First-principles data

* O8 Sn3 Zr1 (space group #18), face: (0 1 2), rich: Sn: r2SCAN meta-GGA surface formation energy of the most stable termination of the (012) facet at the upper limit of the tin chemical potential 0.67 J m⁻²